Simulation summary

compound & space group & system & theory & remark & harmonic frequency ω [cm-1] \\
\hline
monoclinic HfO$_{2}$ & P2$_{1}$/c & Si$_{\mathrm{Hf}}$-Y$_{\mathrm{Hf}}$ associate, charge -1, C1 symmetry, local vibrational mode: the 2nd highest of 3, mainly a stretch of O-Si & PBEsol at r2SCAN's lattice & its lab check passed, but had no case like this; the structure may be metastable in r2SCAN & 870 \\